DFT results

crystal, symmetry, system, theory, result
akimotoite (MgSiO3), R-3, "(11-20) surface, 7.1 Å film", optB88-vdW, electron affinity 3.50 eV
HfTi3N4, C2/m, -, r²SCAN, density of states within about 0.2 eV of the Fermi level 0.410 states/eV per atom